First-principles data

Formula  System  Method  Remark  E_vac − E_CBM [eV]
HfSSe  nanosheet, bilayer, parallel stacking, S over S  DFT-LDA  doubtful  5.4
Sb2Se3  nanosheet, bilayer, parallel stacking, Se above subsurface Se  PBE+D3(BJ)  -  4.9
MoSeTe  sheet, two layers, parallel, Te over Mo  DFT-LDA  doubtful  5.0
CdCl2  nanosheet, bilayer, one layer rotated by 180°, Cl directly above Cl  r2SCAN+rVV10  -  3.9
GaSe  nanosheet, bilayer, 180° twist, Se on top of Ga  r2SCAN+D3(BJ)  -  3.8
PtSSe  sheet, two layers, parallel, Se over S  PBE+D3(BJ)  doubtful  5.4
WSSe  nanosheet, 180°-twisted bilayer with S in the hollow position  rSCAN  doubtful  3.4
InSbSe2Te  nanosheet, bilayer, 180° twist, Te on top of Se  HSE06 hybrid DFT  doubtful  5.7
BiSbSeTe2  nanosheet, parallel-stacked bilayer, Te on top of Se  PBE+D3  doubtful  4.4
MgI2  sheet, two layers, parallel, I over a deeper I  r2SCAN+D3(BJ)  -  2.4
BiSbSe3  sheet  PBE+D3(BJ)  doubtful  4.9
WSeTe  nanosheet, 2L, θ = 0°, Se-over-hollow registry  DFT-LDA  doubtful  3.4
Ge2SbScSe5  nanosheet  rev-vdW-DF2  doubtful  4.3
SnS2  nanosheet, bilayer, parallel stacking, S over S  PBE+D3(BJ)  -  5.3
SiSSe  sheet, two layers, turned 180°, Se over Se  DFT-LDA  doubtful  5.7
MoTe2  nanosheet, bilayer, parallel stacking, Te over Te  r2SCAN+rVV10  -  3.9
SnBiSbTe4  sheet, two layers, turned 180°, Te over Bi  optB88-vdW  doubtful  4.7
InGaS2  sheet  HSE06 hybrid DFT  doubtful  4.1
BiSbTe3  nanosheet, bilayer, parallel stacking, Te above subsurface Te  PBEsol+D3(BJ)  doubtful  4.4
In2SeS  sheet, two layers, turned 180°, Se over a hollow  DFT-LDA  doubtful  5.3
SnSSe  nanosheet, parallel-stacked bilayer, Se on top of Sn  rev-vdW-DF2  doubtful  6.0
GeC  nanosheet, bilayer, parallel stacking, C over C  HSE06 hybrid DFT  -  3.0
Si3H  nanosheet  PBE0@PBE  -  3.1
Sb2Te3  nanosheet, bilayer, one layer rotated by 180°, Te directly above Te  PBE+D3(BJ)+SOC  -  4.4
Zn2PI  nanosheet, bilayer, one layer rotated by 180°, I directly above I  PBE+D3(BJ)  doubtful  3.7
ZrSeTe  nanosheet, parallel-stacked bilayer, Te on top of Se  PBE+D3(BJ)  doubtful  5.2
Sb2Se2Te  nanosheet, bilayer, 180° twist, Se on top of Sb  DFT-LDA  doubtful  4.3
ScSbTe3  sheet, two layers, turned 180°, Te over a deeper Te  HSE06 hybrid DFT  doubtful: the step to a band edge, which was taken from another method's bands, may not hold here  3.3
WSTe  nanosheet  HSE06@PBE  doubtful  2.7
SbGaSe2S  nanosheet, bilayer, 180° twist, Se on top of S  PBE+D3  doubtful  4.9
WS2  nanosheet, bilayer, one layer rotated by 180°, S directly above S  PW91  -  3.9
Bi2SeTe2  nanosheet, parallel-stacked bilayer, Te on top of Bi  vdW-DF-cx  -  4.5